Simulation summary

formula  system  theory  remark  result
amorphous SiO2 film surface with an areal OH density of 4.1/nm²  reaction O-H* + Ru(EtCp)2 → O-Ru(EtCp)* + EtCpH (Ru(EtCp)2 = bis(ethylcyclopentadienyl)ruthenium) at a full inhibitor layer of butyltrihydroxysilane (bound by Si(nBu)(OH)3 + H* → SiC4H11O2* + H2O; 2.8 per nm²), less one molecule per cell,, supercell area 1.45 nm², p_gas = 10 Pa  transition-state theory on optB88-vdW//r2SCAN+rVV10  not checked against measurements; an unconfirmed saddle; one patch of a glass that a learned potential made; the slab has a lower form; with estimated vibrations  Arrhenius activation energy for reaction from the adsorbed state (250 °C) 2.02 eV; common logarithm of the forward reaction rate coefficient (per second, from the adsorbed state) at 250 °C -8.4; log10(k_rev/s⁻¹) at 250 °C 4.8; log10 of the reaction probability at 250 °C -14.4
amorphous Si3N4 surface with 4.3 NH2 nm⁻² and 4.3 NH nm⁻²  reaction N-H* + Hf(NMe2)4 → N-Hf(NMe2)3* + HNMe2 (Hf(NMe2)4 = tetrakis(dimethylamido)hafnium) at a full inhibitor layer of methanesulfonic acid (bound by MeSO3H + NH2* → CH3SO3* + NH3; 3.4 per nm²), less one molecule per cell,, supercell area 1.16 nm², p_gas = 10 Pa  transition-state theory on HSE06-D3(BJ)//r2SCAN+rVV10  not checked against measurements; its edge-sharing tetrahedra may be unusually reactive; one patch of a glass that a learned potential made; the slab has a lower form; with estimated vibrations  Arrhenius activation energy for reaction from the adsorbed state (250 °C) 1.34 eV; common logarithm of the forward reaction rate coefficient (per second, from the adsorbed state) at 250 °C 0.2; log10(k_rev/s⁻¹) at 250 °C 8.9; log10 of the reaction probability at 250 °C -15.3
clean (110) surface of tungsten  reaction HfCl4 → HfCl3* + Cl* at a full inhibitor layer of 1-hexene (bound by BuCHCH2 → C6H11* + ½ H2; 3.4 per nm²), less one molecule per cell,, supercell area 1.48 nm², p_gas = 10 Pa  transition-state theory on optB88-vdW//r2SCAN+rVV10  not checked against measurements; from a constrained structure, not a true saddle; the inhibitors move aside, over an unknown barrier; the top may be a constrained point on the way into the layer; with estimated vibrations  Arrhenius activation energy for reaction from the adsorbed state (250 °C) 0.27 eV; common logarithm of the forward reaction rate coefficient (per second, from the adsorbed state) at 250 °C 9.6; log10(k_rev/s⁻¹) at 250 °C 4.5; log10 of the forward rate per site in s⁻¹ at 250 °C, ignoring the reverse reaction 3.4